Simulation summary

The band of the Si-O stretch of O bonded to Hf and Si (mixed with the Hf-O stretch of O bonded to Hf and Si; one mode per cell) at the reacting site after the step O-HfI3* + H → O-HfI2* + HI (earlier: HfI4 binds at O-H and loses I as HI) on alpha-cristobalite SiO₂ (101) surface carrying 4.9 × 10¹⁴ single silanols/cm² (1.6 nm² cell) was studied in GGA-PBEsol (remark: not checked against measurements; the product may have lower forms), where its infrared intensity I_⊥ (per cell, field perpendicular to the surface plane) equals 290 km/mol.

The band of the O-H stretch of OH bonded to two Al (2 modes per cell) at the reacting site before the step O-H* + (O)2HfCl2* → (O)3HfCl* + HCl (earlier: HfCl4 binds at O-H and loses Cl as HCl, then the grafted group loses Cl as HCl to another O-H) on hydroxylated (0001) surface of α-Al₂O₃ at a bridging OH coverage of 15.3 nm⁻² (1.4 nm² cell) was studied in GGA-PBEsol (remark: not checked against measurements; rough, from few k-points), where its IR intensity per cell summed over both in-plane directions equals 44 km/mol.